Computed values

We ran DFT (PBEsol) on the (101) surface of Fe2Pt3Ni [P4/mmm] (10.4 Å film) and found that its mean distance to the nearest neighbour is 2.557 Å, its distance between the film's outermost nuclei is 9.354 Å and its shortest distance between two atoms is 2.452 Å.